First-principles data

At the AM05 level, Li3N [P6/mmm] (-1% biaxial strain in the (0001) plane) (remark: doubtful) shows a direction-averaged optical dielectric constant of 5.939 and a long-wavelength index of refraction (isotropic average) of 2.437. Measurements on unstrained Li3N (P6/mmm) find a refractive index of 2.12 (at 589 nm).
At the DFT-r2SCAN level, tetragonal Zr₂AgNi₃In₂ [P4̄m2, tetragonal] (+3% [001] uniaxial strain, lateral dimensions fixed) shows a density of states within about 0.2 eV of the Fermi energy of 0.649 states/eV per atom, an E_strained − E_unstrained of 7.264 meV/atom and a σ_uniaxial (tensile > 0) of 4.636 GPa.
According to DFT-r2SCAN, cubic perovskite BaRuO3 [Pm-3m] (at 12 GPa) has a bulk modulus B of 226 GPa.
At the DFT-r2SCAN level, cubic CrNi₂Sn [Pm3̄m, cubic] (remark: not the ground state; doubtful: it includes the strain energy of another functional's geometry) shows an enthalpy of formation of 0.1 eV atom⁻¹.
At the MACE-MPA-0 (machine-learned potential) level, tetragonal CuHg₂GaTe₄ [I4̄, tetragonal] shows a Voigt–Reuss–Hill shear modulus of 15.77 GPa, a Hill-averaged Young's modulus of 41.61 GPa, a c11 of 51.08 GPa, a c12 of 32.23 GPa, a c13 of 32.30 GPa and a c33 of 50.48 GPa.
At the r²SCAN+D3(BJ) level, trigonal ordered NbVS₂.₅Se₁.₅ [P3m1, trigonal] (pressurized to 3 GPa) shows an atomic volume of 18 Å^3/atom.
At the optB86b-vdW level, hexagonal NiCrSb₂ [P6₃/mmc, hexagonal] (remark: not the ground state) shows a net magnetic moment μ of 0.8 Bohr magnetons per atom.
At the MACE-MPA-0 (machine-learned potential) level, orthorhombic ordered Zr₀.₅Ti₀.₅Hf₂TaGe₂ [Pmm2, orthorhombic] shows a bulk modulus B of 139 GPa.
According to HISS, orthorhombic NbWMo₄ [Cmmm, orthorhombic] has a density of states within about 0.2 eV of the Fermi energy of 0.371 states/eV per atom, a Voigt–Reuss–Hill shear modulus of 137.3 GPa, a Hill-averaged Young's modulus of 356.0 GPa, a polycrystalline Poisson's ratio ν (Hill average) of 0.296, a longitudinal acoustic velocity (polycrystalline average) of 6.390 km/s and an aggregate shear-wave velocity VS of 3.438 km/s.
According to PBEsol+D3(BJ), trigonal InGeP [P3m1, trigonal] (remark: doubtful: the gap is so narrow that the bands may be crossed or inverted) has a computed bandgap of 0.1 eV.
According to DFT-PBEsol, InGaAl3Sb5 [R3m] (R3m order with 21% unlike pairs) has an energy relative to the R3m ordering with 14% unlike pairs of -0.346 meV/atom.
At the DFT (LDA) level, triclinic C₆H₁₂Te₂ [P1̄, triclinic] (remark: doubtful: it includes the strain energy of another functional's geometry) shows an enthalpy of formation of 0.0 eV atom⁻¹.
According to r²SCAN+SOC, tetragonal PtCoGeSi [P4mm, tetragonal] (fixed PtTiGeSi cell) (remark: doubtful) has a density of states within about 0.2 eV of the Fermi energy of 0.506 states/eV per atom.
According to DFT-r2SCAN, Hg2OS [I-42d] has an enthalpy of formation of -0.2 eV atom⁻¹.
According to DFT-HSE06, orthorhombic ZrCoSi [Pnma, orthorhombic] (biaxial ε∥ = -1.2%, (010) plane) has an atomic volume of 14 Å^3/atom.
At the MACE-MPA-0 (machine-learned potential) level, rhombohedral Cs₄CrSiBr₁₂ [R3̄m, rhombohedral] shows an atomic volume of 38 Å^3/atom.